DFT results

According to PBE0-D3(BJ)/SMD//B3LYP-D4, the aqueous cleavage of the Si-O bond of Si(CH3)(OH)2-OSi(OH)3 (a cluster model of a low-k organosilicate) by HF with H3O⁺ (3 further explicit waters, etchant at 1 mol/L, its parts already together, associative path) (remark: this method missed its lab check) has a Gibbs energy of the fourth transition state relative to the separated reactants (Si-O breaks, 25 °C) of 48.9 kJ/mol and a Gibbs energy of the product complex relative to the separated reactants (25 °C) of 7.2 kJ/mol. According to harmonic transition-state theory on rev-vdW-DF2, the dissociation of adsorbed SiHI₃ into adsorbed SiI₃ and H on Cu(111) (remark: this method missed its lab check on barriers; it probably has a faster way to split; no saddle was found on the path; further bonds break past the saddle) has a log10 of the forward rate constant in s⁻¹ (200 °C) of 10.9, a log10 of the forward rate constant in s⁻¹ (300 °C) of 11.3, a log10 of the forward rate constant in s⁻¹ (400 °C) of 11.6, a log10 of the backward rate constant in s⁻¹ (300 °C, per site at unit coverages) of 1.7 and a log10 of the reaction probability per collision from the gas (300 °C) of 0.0. According to ωB97M-V//ωB97X-D3(BJ), gaseous RuI2 (name: ruthenium diiodide) has a ground-state spin multiplicity of 5. According to ωB97M-V//ωB97X-D3(BJ), the gas-phase electron-impact dissociative ionization Co(SiH₃)(CO)₃ + e⁻ → CO⁺ + Co(SiH₃)(CO)₂ + 2e⁻ (remark: not checked against measurements; the double hybrid and the other functionals disagree; a ground state's spin is unsure) has a thermochemical threshold energy at 0 K of 15.35 eV. According to ωB97X-D3(BJ), the reactant complex of the gas-phase ligand exchange Ir(acac)(CO)2 + AlCl3 → IrCl(CO)2 + Al(acac)Cl2 (singlet; acac: acetylacetonate) has a Ir-O distance (bond that the reaction breaks) of 2.08 Å, a Ir-O Mayer bond order (bond that the reaction breaks) of 0.65, a Al-Cl distance (bond that the reaction breaks) of 2.11 Å, a Al-Cl Mayer bond order (bond that the reaction breaks) of 1.12, a Ir-Cl distance (bond that the reaction forms) of 3.35 Å and a Ir-Cl Mayer bond order (bond that the reaction forms) of 0.07. At the HSE06 ΔSCF level, an O atom (bonded to 3 Zr at 2.04 to 2.15 Å; 1.8 Å into the monoclinic ZrO2 from the interface) in a stack of m-ZrO₂(001) on a-SiO₂ (remark: atoms' shifts narrowly missed their lab check; one small model of the interface) shows a core-level O 1s binding-energy shift (relative to the mean line inside the monoclinic ZrO2) of -0.09 eV. According to r2SCAN + harmonic transition-state theory, a regular Si-O bond near the interface of SiO2 on the polar faces of GaN (1.3 Å into the amorphous SiO2 from interface 1, the Ga face, (0001), of GaN against SiO2, total charge 0, reaction: Si-O + HF → Si-F + H-O) (remark: one path at one site in one model; only H's modes are counted, with one too many at the saddle; no tunnelling; not checked against measurements) has a kinetic isotope effect on the forward rate, hydrogen over deuterium (at 125 °C) of 1.3, a kinetic isotope effect on the forward rate, hydrogen over deuterium (at 400 °C) of 1.1, a kinetic isotope effect on the reverse rate, hydrogen over deuterium (at 125 °C) of 2.2 and a kinetic isotope effect on the reverse rate, hydrogen over deuterium (at 400 °C) of 1.6. At the r2SCAN ΔSCF level, a Ga atom (neighbours O at 1.87, 1.88, 1.92, 1.94 and 2.22 Å; nearest metal Ga at 2.81 Å; 2.31 Å from the defect) at an O vacancy (charge +2; the missing O was bonded to 3 Ga; nearest metals Ga at 2.2 Å, Ga at 2.3 Å, Ga at 2.7 Å, Ga at 3.3 Å and Ga at 3.8 Å) in a-Ga₂O₃ (remark: not checked against measurements; a learned potential made the glass; without the cell's charged background, about 0.2 eV higher per unit of positive charge) shows a core-level Ga 2p binding-energy shift (relative to its element's mean in the defect-free film) of 0.54 eV. According to HSE06-D3(BJ)//r2SCAN+rVV10, the reaction Hf* + 4 F* + C2H6(g) → Hf vacancy + HfF3(C2H5)(g) + HF(g) at a top Hf atom (originally bonded to already come out onto the surface, 6.3 Å from its site, and has 6 F) on fluorinated monoclinic HfO₂(1̄11) surface at a F coverage of 18.3 nm⁻² (in a rebuilt form of the surface, 1.31 nm² cell) (remark: r2SCAN+rVV10 missed its lab check on which materials etch; the surface has many rebuilt forms, and lower ones may exist; the surface is metastable, as it has a lower form) has an overall reaction energy per atom removed of 4.87 eV. At the harmonic transition-state theory on RPBE//rev-vdW-DF2 level, the dissociation of adsorbed MoCl₂ into adsorbed MoCl and Cl on C-precovered Mo(110) (5.3 C atoms per nm²) (1.12 nm² cell) (remark: the surface itself rearranges; the layer has a lower arrangement that the search missed; the layer rearranges into a higher form than its reference, and a lower one may exist) shows a log10 of the forward rate constant in s⁻¹ (200 °C) of 12.1, a log10 of the forward rate constant in s⁻¹ (300 °C) of 12.2 and a log10 of the forward rate constant in s⁻¹ (400 °C) of 12.2. At the PBEsol + dilute-defect thermodynamics level, CaSi (space group Cmcm) (0.2 at.% excess Ca) (remark: the same calculation in r2SCAN missed its lab check on diffusion in compounds; a lower path may exist) shows an effective activation energy at 300 °C of diffusion by the Si vacancy, formation plus migration (along b) of 3.78 eV, an effective activation energy at 300 °C of diffusion by the Ca antisite-vacancy pair, formation plus migration (along b) of 3.09 eV, an effective activation energy at 300 °C of diffusion by the Si antisite-vacancy pair, formation plus migration (along b) of 8.15 eV, an effective activation energy at 300 °C of diffusion by the divacancy, formation plus migration (along b) of 4.90 eV, an effective activation energy at 300 °C of diffusion by the Ca interstitial, formation plus migration (along b) of 3.68 eV and an effective activation energy at 300 °C of diffusion by the Si interstitial, formation plus migration (along b) of 4.07 eV. According to harmonic transition-state theory on RPBE//rev-vdW-DF2, conversion of the ring substituent C(CH)(CH₃) to C(C)(CH₃) in adsorbed cyclo[C(C(CH)(CH₃))CHCHC(CH₃)CHCH] by O*, with formation of OH*, on Ru(0001) has a log10 of the forward rate constant in s⁻¹ (200 °C, per site at unit coverages) of -1.2, a log10 of the forward rate constant in s⁻¹ (300 °C, per site at unit coverages) of 1.4, a log10 of the forward rate constant in s⁻¹ (400 °C, per site at unit coverages) of 3.2 and a log10 of the backward rate constant in s⁻¹ (300 °C, per site at unit coverages) of 4.7.